Calculated properties

| formula | symmetry | functional | calculated band gap [eV] |
|---|---|---|---|
| Y<sub>2</sub>VIr<sub>2</sub>Rh | No. 12 | HSE06 | 0.00 |